{"formula": "Cu(Me-amd) adsorbed on Al-terminated θ-CuAl2(001) precovered with 2.7 CH3CH(CH2)CH3 per nm²", "case": "1.46 nm² cell, Me-amd: N,N'-dimethylacetamidinate", "xc": "rev-vdW-DF2", "remark": "the surface itself rearranges; the search may have missed a lower arrangement of the layer", "shortest Cu–Al bond length between adsorbate and surface [angstrom]": 2.37, "shortest Cu-Cu bond length at the adsorbate/surface interface [angstrom]": 2.56, "shortest N–Al bond length between adsorbate and surface [angstrom]": 1.92, "longest C-N bond length in the adsorbate [angstrom]": 1.46, "carbon–carbon bond length in the adsorbate [angstrom]": 1.51, "d_Cu–N of the adsorbed species [angstrom]": 1.97}